{"formula": "Cu2Y", "sg": "Imma, #74", "xc": "r2SCAN+rVV10", "total magnetic moment per atom [Bohr magnetons per atom]": 0.00}
{"formula": "Rh/AlP(3 ML)/Si(110)", "xc": "DFT-PBEsol", "midgap state density (log10) [per eV and cm²]": 13.17, "work per unit area to separate the interface into two free surfaces [J m⁻²]": 2.19}
{"formula": "CsN5TiZr3", "sg": "R3m, #160", "xc": "r2SCAN+rVV10", "atomic volume [Å³/atom]": 13.5}
{"formula": "Ba3PdO", "sg": "R-3c", "case": "(11-26) surface", "xc": "r2SCAN+rVV10", "electron work function [eV]": 2.43}
{"formula": "Ag2CoO2", "sg": "P-3m1, #164", "xc": "DFT-r2SCAN", "D_calc [g/cm3]": 8.37, "formation energy ΔE_cp relative to the most competing phases [meV atom⁻¹]": 9, "cohesive energy E_c [eV/atom]": 4.02, "density of states at the Fermi energy [per eV per atom]": 0.30}
{"formula": "2H-silver", "xc": "DFT-r2SCAN", "E_form [eV/atom]": 0.00}
{"formula": "B2LaRu", "sg": "Pnma, #62", "xc": "DFT-PBE", "total magnetic moment per atom [Bohr magnetons per atom]": 0.00}
{"formula": "Ba2OBr2", "sg": "Ibam", "xc": "DFT-r2SCAN", "total magnetic moment per atom [Bohr magnetons per atom]": 0.00}
{"formula": "GaAs:Zn (N_Zn = 10^15.5 cm⁻³, T_growth = 600 °C, anion share = 0.7)", "xc": "VASP (PBEsol with hybrid band edges)", "log10 p (cm^-3)": 15.50, "log10 of the number of compensating elementary charges per cm³": 13.37, "log10 of the solubility limit in cm⁻³": 19.73, "μ − μ_sat [eV]": -1.43}
{"formula": "Rb2GeTeO6", "sg": "R3", "xc": "DFT-r2SCAN", "E_form [eV/atom]": -1.60}
{"formula": "wolframite-type scandium tantalate", "xc": "DFT-HSE06", "calculated direct band gap [eV]": 5.83}
{"formula": "Ge with 10% Si, doped with 10^20.15 cm⁻³ Ga, grown at 600 °C", "xc": "Our DFT code (r2SCAN)", "log10 p (cm^-3)": 20.15, "acceptor energy level [eV]": 0.0116, "log10 of the solubility limit in cm⁻³": 20.71, "μ − μ_sat [eV]": -0.357}
{"formula": "Br6PbTh", "sg": "P-6, #174", "xc": "r2SCAN+rVV10", "total magnetic moment per atom [Bohr magnetons per atom]": 0.00}
{"formula": "MoC on the HfO2/SiO2 bilayer dielectric (1.8 nm/0.7 nm) with 2 platinum atom(s) at the contact plane and 1 aluminum atom(s) at the cap plane", "xc": "Our DFT code (LDA)", "V_th [V]": 0.625, "log₁₀ of the gate current density J_g [A/cm²]": -5.79, "Q_ch/q [10¹²/cm²]": 1.12, "effective work function (EWF) [eV]": 4.83, "work per unit area to separate the interface into two free surfaces [J m⁻²]": 3.56}
{"formula": "Ba2Ir", "sg": "Cmcm, #63", "xc": "DFT-PBE", "total magnetic moment per atom [Bohr magnetons per atom]": 0.00}
{"formula": "GaP, doped with 10^18.9 cm⁻³ Mg, grown at 1000 °C with anion share 0.2 and 10^−2 bar of hydrogen, annealed at 500 °C", "xc": "VASP (PBEsol)", "log10 p (cm^-3)": 18.90, "log10 of the solubility limit in cm⁻³": 19.09, "μ − μ_sat [eV]": -0.0878}
{"formula": "Al4Pa", "sg": "P4/mmm, #123", "xc": "DFT-r2SCAN", "total magnetic moment per atom [Bohr magnetons per atom]": 0.00}
{"formula": "InP: InP with 1 Mg, 1 P and 1 Zn added, and 2 In removed, in charge state −1, structure 530a22", "xc": "DFT-r2SCAN", "energy change from the start [eV]": -0.56}
{"formula": "GaZr", "sg": "I41/amd, #141", "xc": "DFT-r2SCAN", "total magnetic moment per atom [Bohr magnetons per atom]": 0.00}
{"formula": "SrAlSiN3", "sg": "Cc", "xc": "DFT-r2SCAN", "total magnetic moment per atom [Bohr magnetons per atom]": 0.00}
{"formula": "Tl2Zn3S4", "sg": "P-4m2", "xc": "DFT-HSE06", "calculated direct band gap [eV]": 1.85}
{"formula": "AcPt2Si2", "sg": "C2/m, #12", "xc": "DFT-r2SCAN", "E_form [eV/atom]": -1.04}
{"formula": "Mg3O5Ti2(10-12) surface", "sg": "P-3m1, #164", "xc": "DFT-r2SCAN", "electron work function [eV]": 2.50}
{"formula": "strained Al42Ga6N48:S with ε = −1%", "xc": "Our DFT code (r2SCAN, Freysoldt)", "(+/−) level depth [eV]": -0.0597, "optical ionisation energy [eV]": 1.06}